DFT results

monoclinic O8 Ta2 V1 Zn2 (C2/c, #15)
functional: r2SCAN+U
slope of Eg versus pressure: -27.3 meV/GPa
calculated bandgap volume deformation potential αV: 4.00 eV
calculated V(∂Eg^dir/∂V): 3.91 eV
logarithmic derivative of the magnetic moment with respect to volume: 0.22
bulk modulus: 147 GPa

Sr2ScOsO6 double perovskite
functional: DFT-r2SCAN
slope of Eg versus pressure: -8.1 meV/GPa
calculated bandgap volume deformation potential αV: 1.37 eV
calculated V(∂Eg^dir/∂V): 1.10 eV
logarithmic derivative of the magnetic moment with respect to volume: 0.15
bulk modulus: 169 GPa

rhombohedral In1 S1 (R3m, #160)
functional: r2SCAN+rVV10
slope of Eg versus pressure: -33.3 meV/GPa
calculated bandgap volume deformation potential αV: 0.93 eV
calculated V(∂Eg^dir/∂V): 0.93 eV
bulk modulus: 27.8 GPa

C9H9NO2 (P-1)
functional: r2SCAN+rVV10
slope of Eg versus pressure: -45.4 meV/GPa
calculated bandgap volume deformation potential αV: 0.52 eV
calculated V(∂Eg^dir/∂V): 1.64 eV
bulk modulus: 11.6 GPa

monoclinic Ag1 Cu1 Se1 (Cm, #8)
functional: r2SCAN+rVV10
slope of Eg versus pressure: -5.3 meV/GPa
calculated bandgap volume deformation potential αV: 0.22 eV
bulk modulus: 40.6 GPa

monoclinic Cs2 Pb1 S4 Th1 (P2/m, #10)
functional: r2SCAN+rVV10
slope of Eg versus pressure: -103 meV/GPa
calculated bandgap volume deformation potential αV: 4.25 eV
calculated V(∂Eg^dir/∂V): 3.12 eV
bulk modulus: 41.1 GPa

monoclinic Cu1 Sc1 Se3 Sr1 (P21/m, #11)
functional: DFT-r2SCAN
slope of Eg versus pressure: -16.5 meV/GPa
calculated bandgap volume deformation potential αV: 0.89 eV
calculated V(∂Eg^dir/∂V): 0.34 eV
bulk modulus: 53.9 GPa

monoclinic Ag2 K2 Se4 Sn1 (P2/c, #13)
functional: r2SCAN+rVV10
slope of Eg versus pressure: 4.7 meV/GPa
calculated bandgap volume deformation potential αV: -0.13 eV
calculated V(∂Eg^dir/∂V): 0.18 eV
bulk modulus: 28.1 GPa